## Au4Ba2H (P-6m2, no. 187)
r²SCAN results
V/N: 25 Å³/atom

## NaBeP (P4/nmm)
r²SCAN results
formation energy: -0.6 eV/atom

## InSbTl2 (P4/nmm, no. 129)
r²SCAN results
formation energy: 0.0 eV/atom

## GeTiV (I4/mmm, no. 139)
r²SCAN results
K_0: 160 GPa